First-principles data

compound; space group; method; remark; net magnetic moment μ [μ_B/atom]
Cd2MnSiO6; Fm-3m; GGA-PBE; not the ground state; 0.3